Task: estimate the r2SCAN result for Ta2MoB6 in P6/mmm.
Answer: tantalum 5d occupation number per atom 3.9, Ta 5d-band center vs. EF (occupied states) -4.98 eV, molybdenum 4d occupation number per atom 5.2, Mo 4d-band center vs. EF (occupied states) -3.96 eV, boron 2p occupation number per atom 2.5 and B 2p-band center vs. EF (occupied states) -6.67 eV

Task: estimate the r2SCAN result for Au₄CuGe in C2/m.
Answer: germanium 4p occupation number per atom 2.9 and Ge 4p-band center vs. EF (occupied states) -4.14 eV